Computed values

a-InGaZnO4 (cooling rate 270 K/ps), Zn atom (neighbours O at 1.92, 1.94 and 2.00 Å; H at 1.62 Å; nearest metal Ga at 2.98 Å; 1.62 Å from the defect) at interstitial H (charge -1; as H on metal; nearest metals Zn at 1.6 Å, In at 1.8 Å, Ga at 2.5 Å, Zn at 3.0 Å and In at 3.2 Å) by HSE06 ΔSCF on r2SCAN geometries (remark: not checked against measurements; a learned potential made the glass; usually not the lowest form at this charge; without the cell's charged background, about 0.2 eV higher per unit of positive charge) → core-electron binding energy shift ΔCEBE of Zn 2p from the Zn mean in the defect-free film 0.06 eV